First-principles data

m-ZrO₂, Re_Zr, μi = μi(pure element) for every species
functional: r2SCAN with HSE06 band edges
remark: not checked against measurements
energy of defect formation with the Fermi level at the gap centre: 7.27 eV
lowest-formation-energy charge state at midgap: 1 e

α-GeTe, Arᵢ, μi = μi(pure element) for every species
functional: r2SCAN+rVV10 with HSE06 band edges
remark: a lower state may be missing; the guest may have taken a host atom's site; not checked against measurements
energy of defect formation with the Fermi level at the gap centre: 2.78 eV
lowest-formation-energy charge state at midgap: 0.00 e

bixbyite Dy₂O₃, Mgᵢ, μi = μi(pure element) for every species
functional: rev-vdW-DF2 with HSE06 band edges
remark: a lower state may be missing; the guest's 4f shell is frozen; not checked against measurements
energy of defect formation with the Fermi level at the gap centre: -0.03 eV
lowest-formation-energy charge state at midgap: 2 e

zinc-blende ZnSe [F4̄3m, No. 216], Taᵢ, μi = μi(pure element) for every species
functional: r2SCAN with HSE06 band edges
remark: a lower state may be missing; not checked against measurements
energy of defect formation with the Fermi level at the gap centre: 3.61 eV
lowest-formation-energy charge state at midgap: 2 e

wurtzite AlN, Ce_Al, μi = μi(pure element) for every species
functional: rev-vdW-DF2 with HSE06 band edges
remark: not converged with the cell's size; not checked against measurements
energy of defect formation with the Fermi level at the gap centre: 3.15 eV
lowest-formation-energy charge state at midgap: 1 e

ScAl7N8 [Cm], Mo on Sc's site, an ordered alloy, with the pure elements as reservoirs
functional: HSE06
remark: a hybrid suits this metal reservoir poorly; not checked against measurements
energy of defect formation with the Fermi level at the gap centre: 4.13 eV
lowest-formation-energy charge state at midgap: 1 e
defect formation energy at the valence band maximum (q = +3): -1.83 eV
defect formation energy at the valence band maximum (q = +2): -0.50 eV
defect formation energy at the valence band maximum (q = +1): 1.44 eV
defect formation energy at the valence band maximum (q = 0): 5.42 eV

GeAsSe [Pnna, No. 52], F_Se, μi = μi(pure element) for every species
functional: rev-vdW-DF2 with HSE06 band edges
remark: not checked against measurements
energy of defect formation with the Fermi level at the gap centre: -1.61 eV
lowest-formation-energy charge state at midgap: 1 e

alpha-Al2O3 [R-3c], N on O's site, with the pure elements as reservoirs
functional: r2SCAN with HSE06 band edges
remark: not checked against measurements
energy of defect formation with the Fermi level at the gap centre: 4.69 eV
lowest-formation-energy charge state at midgap: -1 e

rhombohedral InSe, Fᵢ, μi = μi(pure element) for every species
functional: HSE06
remark: a lower state may be missing; not checked against measurements
energy of defect formation with the Fermi level at the gap centre: -2.72 eV
lowest-formation-energy charge state at midgap: -1 e
defect formation energy at the valence band maximum (q = -1): -2.14 eV

diamond (C), Re_C, μi = μi(pure element) for every species
functional: HSE06
remark: a hybrid suits this metal reservoir poorly; not checked against measurements
energy of defect formation with the Fermi level at the gap centre: 12.51 eV
lowest-formation-energy charge state at midgap: 0.00 e
defect formation energy at the valence band maximum (q = +1): 10.97 eV
defect formation energy at the valence band maximum (q = 0): 12.51 eV

ferroelectric LiTaO3 [R3c], interstitial Zn, with the pure elements as reservoirs
functional: rev-vdW-DF2 with HSE06 band edges
remark: a lower state may be missing; the guest may have taken a host atom's site; not checked against measurements
energy of defect formation with the Fermi level at the gap centre: -0.67 eV
lowest-formation-energy charge state at midgap: 2 e

zinc-blende AlAs [F-43m], Pd on Al's site, with the pure elements as reservoirs
functional: r2SCAN with HSE06 band edges
remark: not checked against measurements
energy of defect formation with the Fermi level at the gap centre: 2.69 eV
lowest-formation-energy charge state at midgap: -1 e

beta-Si₃N₄, Agᵢ, μi = μi(pure element) for every species
functional: r2SCAN with HSE06 band edges
remark: a lower state may be missing; not checked against measurements
energy of defect formation with the Fermi level at the gap centre: 3.11 eV
lowest-formation-energy charge state at midgap: 1 e

zinc-blende GeSi, N_Ge, μi = μi(pure element) for every species
functional: HSE06
remark: not checked against measurements
energy of defect formation with the Fermi level at the gap centre: 1.97 eV
lowest-formation-energy charge state at midgap: 0.00 e
defect formation energy at the valence band maximum (q = +1): 1.90 eV
defect formation energy at the valence band maximum (q = 0): 1.97 eV
defect formation energy at the valence band maximum (q = -1): 2.77 eV

diamond-cubic Ge [Fd3̄m, No. 227], Fᵢ, μi = μi(pure element) for every species
functional: r2SCAN with HSE06 band edges
remark: an unsure finite-size correction; a lower state may be missing; not checked against measurements
energy of defect formation with the Fermi level at the gap centre: -2.00 eV
lowest-formation-energy charge state at midgap: -1 e

zinc-blende GaP [F4̄3m, No. 216], Si_P, μi = μi(pure element) for every species
functional: HSE06
remark: not checked against measurements
energy of defect formation with the Fermi level at the gap centre: 1.53 eV
lowest-formation-energy charge state at midgap: -1 e
defect formation energy at the valence band maximum (q = 0): 2.34 eV
defect formation energy at the valence band maximum (q = -1): 2.66 eV

cubic gallium arsenide, bromine dopant on an arsenic site, with the pure elements as reservoirs
functional: r2SCAN with HSE06 band edges
remark: not checked against measurements
energy of defect formation with the Fermi level at the gap centre: 1.26 eV
lowest-formation-energy charge state at midgap: 2 e

2H-MoSe₂ [P6₃/mmc, No. 194], P_Mo, μi = μi(pure element) for every species
functional: r2SCAN+rVV10 with HSE06 band edges
remark: not checked against measurements
energy of defect formation with the Fermi level at the gap centre: 4.40 eV
lowest-formation-energy charge state at midgap: -1 e

α-quartz SiO2 [P3221], interstitial Cr, with the pure elements as reservoirs
functional: HSE06
remark: a lower state may be missing; a hybrid suits this metal reservoir poorly; not checked against measurements
energy of defect formation with the Fermi level at the gap centre: 2.04 eV
lowest-formation-energy charge state at midgap: 1 e
defect formation energy at the valence band maximum (q = +3): -6.06 eV
defect formation energy at the valence band maximum (q = +2): -5.76 eV
defect formation energy at the valence band maximum (q = +1): -1.87 eV
defect formation energy at the valence band maximum (q = 0): 4.17 eV

In₃AlAs₄ [P4̄3m, No. 215], La_In, ordered structure, atoms exchanged with the bulk elements
functional: rev-vdW-DF2 with HSE06 band edges
remark: not checked against measurements
energy of defect formation with the Fermi level at the gap centre: -0.52 eV
lowest-formation-energy charge state at midgap: 0.00 e

Si₂ON₂ [Cmc2₁, No. 36], C_Si, μi = μi(pure element) for every species
functional: HSE06
remark: not checked against measurements
energy of defect formation with the Fermi level at the gap centre: 6.02 eV
lowest-formation-energy charge state at midgap: 0.00 e
defect formation energy at the valence band maximum (q = 0): 6.02 eV
defect formation energy at the valence band maximum (q = -2): 16.43 eV

As₂Se₃ [C2/m, No. 12], Cuᵢ, μi = μi(pure element) for every species
functional: HSE06
remark: a lower state may be missing; not checked against measurements
energy of defect formation with the Fermi level at the gap centre: 0.19 eV
lowest-formation-energy charge state at midgap: 1 e
defect formation energy at the valence band maximum (q = +1): -0.32 eV
defect formation energy at the valence band maximum (q = -1): 1.28 eV

HfZrO₄ [P2₁, No. 4], Ti_Zr, ordered structure, atoms exchanged with the bulk elements
functional: r2SCAN with HSE06 band edges
remark: not checked against measurements
energy of defect formation with the Fermi level at the gap centre: 1.76 eV
lowest-formation-energy charge state at midgap: 0.00 e

FeSi-type RuSi [P213], As on Si's site, with the pure elements as reservoirs
functional: HSE06
remark: an unsure finite-size correction; not checked against measurements
energy of defect formation with the Fermi level at the gap centre: 1.35 eV
lowest-formation-energy charge state at midgap: 1 e
defect formation energy at the valence band maximum (q = +1): 0.98 eV
defect formation energy at the valence band maximum (q = 0): 1.48 eV